{"compound": "In2Te", "space_group": "C2/m", "system": "(110) surface, 12.4 Å film", "method": "r2SCAN", "remark": "doubtful: it includes the strain energy of another functional's geometry", "surface energy [J/m2]": 0.3}
{"compound": "Sr2MgAg intermetallic", "space_group": "Fm-3m", "method": "HSE06", "N(E) within ~0.4 eV of E_F [states/eV per atom]": 0.723}
{"compound": "strontium aluminum telluride SrAl2Te4", "system": "film with its surfaces parallel to the (100) planes, ≈12-Å-thick layer, indices in the ordered crystal's lattice basis", "method": "TASK", "EA [eV]": 2.7}
{"compound": "HfRh2Al5 intermetallic", "space_group": "I4/mmm", "system": "neutral aluminum self-interstitial (Al_i), periodic cell with 40 atoms", "method": "LDA", "N(E) within ~0.4 eV of E_F [states/eV per atom]": 0.333}
{"compound": "cesium sodium titanium fluoride Cs2NaTiF6", "space_group": "Fm-3m", "method": "PBEsol+DMFT", "highest long-lived on-site d-electron moment in the paramagnetic (PM) phase [μB]": 0.975, "max. d-shell μ_inst [μB]": 1.210}
{"compound": "Au2Ag3 intermetallic", "space_group": "Immm", "method": "MACE-MPA-0 (machine-learned potential)", "atomic volume [Å³ per atom]": 18}
{"compound": "BaNb7O9", "space_group": "P4/mmm", "method": "optPBE-vdW", "N(E) within ~0.4 eV of E_F [states/eV per atom]": 0.275}
{"compound": "PdCuSn4 intermetallic", "space_group": "Fmmm", "system": "substitutional cadmium on the copper site (Cd_Cu), substituted fraction x = 1/4", "method": "PBEsol", "remark": "doubtful", "substitution energy [eV]": 0.0}
{"compound": "magnesium zinc nickel fluoride Mg2ZnNiF8", "space_group": "P-1", "method": "HSE06", "largest atomic spin magnetic moment [μB]": 1.797}
{"compound": "BaAgSi", "space_group": "Immm", "system": "neutral Ba vacancy, 24-atom cell, from the pure elements", "method": "r2SCAN+SOC", "remark": "doubtful: it includes the strain energy of another functional's geometry", "E_f [eV]": 3.2}
{"compound": "Al1 Ge1 O3", "space_group": "P-31m", "method": "LAK", "remark": "doubtful: it includes the strain energy of another functional's geometry", "E_f [eV per atom]": -2.5}
{"compound": "Co3Al3Si", "space_group": "R-3m", "method": "BLYP", "N(E) within ~0.4 eV of E_F [states/eV per atom]": 0.573, "spin polarization near E_F [%]": -1.37, "largest atomic spin magnetic moment [μB]": 0.231}
{"compound": "ordered RbPt2Se1.5S1.5", "space_group": "P1", "method": "HSE06", "calculated band-gap energy [eV]": 1.9}
{"compound": "Ge1 Ir2 La1 P1", "space_group": "P4/nmm", "system": "(100) slab, 6.2 Å slab", "method": "PET-OMat-S (machine-learned potential)", "surface energy [J/m2]": 1.0}
{"compound": "trigonal barium silicide", "method": "vdW-DF2", "N(E) within ~0.4 eV of E_F [states/eV per atom]": 0.192}
{"compound": "TiNb2N3", "space_group": "P-6m2", "system": "(11-20) surface, 8.7 Å film", "method": "r2SCAN+D3(BJ)+SOC", "remark": "doubtful: it includes the strain energy of another functional's geometry", "surface energy [J/m2]": 3.4}
{"compound": "magnesium lanthanum rhodium silicide MgLaRhSi2", "space_group": "I-4m2", "system": "(100) slab, 8.2 Å slab", "method": "HSE06", "calculated band-gap energy [eV]": 0.0}
{"compound": "RhGa4 intermetallic", "space_group": "P-42_1c", "system": "(001) slab, 13.0 Å slab", "method": "HSE12", "calculated band-gap energy [eV]": 0.0}
{"compound": "ordered Cd0.4Zn0.6S0.2Se0.8", "space_group": "C2", "system": "(100) slab, 13.7 Å slab", "method": "r2SCAN", "valence band maximum below the vacuum level [eV]": 5.7}
{"compound": "K2NiF4-type SRO214", "system": "(100) slab, 9.6 Å slab", "method": "HSE06", "calculated band-gap energy [eV]": 0.0}
{"compound": "MgB4", "space_group": "Pnma", "method": "HSE12s", "calculated band-gap energy [eV]": 0.6}
{"compound": "zirconium tungsten molybdenum sulfide ZrWMoS6", "system": "neutral molybdenum-on-sulfur antisite (Mo_S) (next to 2 Mo and 1 W) in a sheet, periodic cell with 27 atoms", "method": "r2SCAN", "remark": "doubtful: the result may have an error that comes from the set-up or the analysis", "calculated maximum bandgap in the neighbourhood of the Fermi energy [eV]": 0.203}
{"compound": "Br5 Cl1 Cs2 Ir1", "space_group": "I4mm", "system": "(100) slab, 14.7 Å slab", "method": "PBEsol", "magnetic moment per atom [μB/atom]": 0.1}
{"compound": "MgMoRh2", "space_group": "P4/mmm", "system": "Cd substituting for Mg, 1 in 8", "method": "GAM", "N(E) within ~0.4 eV of E_F [states/eV per atom]": 0.736}